Simulation summary

Formula	Symmetry	Case	Theory	Remark	Result
YPdAs	P-6m2	-	DFT-PBEsol	-	elastic constant C13 59.57 GPa; elastic constant C33 131.5 GPa; elastic constant C44 44.35 GPa; Drude plasma energy (mean over directions) 3.941 eV; Drude plasma energy (in the basal plane) 3.734 eV; Drude plasma energy (along c) 4.326 eV
CaCuTeF	P4/nmm	-0.75% equibiaxial strain in (001)	DFT-PBEsol	-	volume 18.2 Å³/atom
HgSc2Se2Te2	C2	+3% equibiaxial strain in (001)	SevenNet-0 (machine-learned potential)	-	volume 35.6 Å³/atom
Ca2BrF3	Pn-3m	-	hybrid DFT (HSE06)	doubtful	hole mass (harmonic mean over directions) 1.090 m_e
MnRh2Ga	Fm-3m	-0.75% uniaxial strain along [001]	MACE-MPA-0 (machine-learned potential)	-	lowest optical phonon at the zone centre (negative if imaginary) 183.4 cm⁻¹
Hf2ZrNbN4	Pmmm	-	PBEsol+DMFT	-	largest lasting moment of a d shell in the paramagnet 0.114 μB; largest instantaneous moment of a d shell 1.608 μB; mass enhancement of the quasiparticles 1.059
Cd2Sc3InO8	R-3m	-3.6% biaxial strain in the (0001) plane	r²SCAN+D3(BJ)	-	energy relative to the unstrained cell 30.13 meV/atom; mean in-plane stress, positive in tension -10.51 GPa
GaAl2BN4	R3m	-	PET-OMat-S (machine-learned potential)	-	elastic constant C44 100.7 GPa; Poisson's ratio (Hill average) 0.314; Vickers hardness (empirical estimate) 13.32 GPa; longitudinal speed of sound in a polycrystal 8.958 km/s; transverse speed of sound in a polycrystal 4.668 km/s; elastic Debye temperature 727.4 K
La2S2BrI	Pmm2	-	r²SCAN+D3(BJ)	doubtful: it relaxed to a cell whose proportions differ from the given one's by over 8%	mean electron effective mass 2.33 m_e
CaTlSbBr2F4	C2	-	PET-MAD-S 1.6 (machine-learned potential)	-	formation energy -2.38 eV/atom
Ba2ScTiO6	Fm-3m	-	SevenNet-l3i5 (machine-learned potential)	-	lowest optical phonon at the zone centre (negative if imaginary) 108.5 cm⁻¹
TaNbAsP	Pmm2	-1% equibiaxial strain in (001)	SevenNet-l3i5 (machine-learned potential)	-	volume 16.9 Å³/atom
NbMn4Al	F-43m	-	MACE-MPA-0 (machine-learned potential)	-	longitudinal speed of sound in a polycrystal 6.398 km/s; transverse speed of sound in a polycrystal 3.240 km/s; elastic Debye temperature 463.4 K
BaAu2Ga2	I4/mmm	-	DFT-PBEsol	-	phonon-limited resistivity at 300 K 29.1 μΩ cm
Ca3In6BiSb2	C2/m	-	hybrid DFT (HSE06)	-	volume 27.7 Å³/atom
SrTeF6	C2/m	-	hybrid DFT (HSE06)	-	elastic Debye temperature 266.1 K
TiNbCuAl3	R3m	-	HISS	-	calculated band gap 0.00 eV
Zr3O	R-3c	-	hybrid DFT (HSE06)	-	density of states within about 0.4 eV of the Fermi level 0.335 states/eV per atom
TiRh2Sn	I4/mmm	-	PET-MAD-S 1.6 (machine-learned potential)	-	shear modulus (Hill average) 67.83 GPa; Young's modulus (Hill average) 180.1 GPa; elastic constant C11 233.0 GPa; elastic constant C12 146.8 GPa; elastic constant C13 131.8 GPa; elastic constant C33 281.4 GPa
CdSm2Y	P4mm	-	PET-OMat-S (machine-learned potential)	-	formation energy -0.17 eV/atom
RhSn	P63/mmc	keeping the RhBi lattice	DFT (LDA)	-	lowest optical phonon at the zone centre (negative if imaginary) 107.4 cm⁻¹
ordered InP0.8Sb0.2	Imm2	-1.2% equibiaxial strain in (100)	r²SCAN+D3(BJ)-ATM+SOC	-	calculated smallest direct gap 0.513 eV
LaRhPoO6	P312	-	DFT-PBEsol	-	elastic constant C33 143.5 GPa; elastic constant C44 56.07 GPa; Poisson's ratio (Hill average) 0.333; longitudinal speed of sound in a polycrystal 5.306 km/s; transverse speed of sound in a polycrystal 2.656 km/s; elastic Debye temperature 365.1 K
YAg2	I4/mmm	-	optPBE-vdW	-	resistivity times mean free path, ρλ (in the basal plane) 15.16 10⁻¹⁶ Ω m²; resistivity times mean free path, ρλ (along c) 17.31 10⁻¹⁶ Ω m²
CoPd3	P4/mmm	+2% equibiaxial strain in (001)	DFT (LDA)	-	volume 13.5 Å³/atom
Ag2Zn3Al	R-3m	-	DFT (r2SCAN)	-	density 7.862 g/cm³; mean distance to the nearest neighbour 2.654 Å; lattice constant a 4.998 Å; lattice constant c 12.86 Å; mean distance from the Ag site to its 16 nearest neighbours 3.014 Å
CaZrCo2	P4/mmm	-	PET-OMat-S (machine-learned potential)	-	shear modulus (Hill average) 41.66 GPa; Young's modulus (Hill average) 107.0 GPa; elastic constant C11 151.9 GPa; elastic constant C12 54.20 GPa; elastic constant C13 46.58 GPa; elastic constant C33 146.4 GPa
InAl3P2Sb2	Cm	-1% equibiaxial strain in (001)	DFT (r2SCAN)	-	volume 25.5 Å³/atom
NbRuN2	Pmc21	-	AM05	-	volume 11.4 Å³/atom
SrTiPt2Ga	I-4m2	-1.5% biaxial strain in the (001) plane, other dimensions held	hybrid DFT (HSE06)	-	density of states within about 0.2 eV of the Fermi level 0.728 states/eV per atom; energy relative to the unstrained cell 6.564 meV/atom; mean in-plane stress, positive in tension -3.513 GPa
Ca4AsTe2Cl	I4/mmm	-	DFT-PBEsol	-	lowest optical phonon at the zone centre (negative if imaginary) 41.14 cm⁻¹; mean electronic relative permittivity 6.524; long-wavelength refractive index (mean over directions) 2.554
YTaAl	P4/nmm	-	DFT (r2SCAN)	-	resistivity times mean free path, ρλ (along c) 71.00 10⁻¹⁶ Ω m²